Computed values

ordered Zn$_{0.5}$Hg$_{0.5}$Te (R3m), (11$\bar{2}$0)-oriented surface, 4.5 Å thick
functional: PBE+D3(BJ)
electron affinity: 3.59 eV

chalcopyrite Ga$_{0.5}$Al$_{0.5}$P, (110)-oriented surface, 7.7 Å thick
functional: DFT (PBEsol)
mean distance to the nearest neighbour: 2.332 Å
distance between the film's outermost nuclei: 6.219 Å
shortest distance between two atoms: 2.321 Å

Ge$_4$SSe$_2$Te, 2D slab
functional: HSE06@PBE
ionization potential: 4.61 eV

NbTiO$_4$, thin film exposing the (100) face, film thickness ca. 10 Å, Miller indices {110} in the underlying tetragonal lattice, Se substitution at the outermost O positions
functional: PBEsol+U
density of states within about 0.2 eV of the Fermi level: 0.323 states/eV per atom
spin polarisation near the Fermi level: -2.89 %
largest spin moment on one atom: 0.919 μB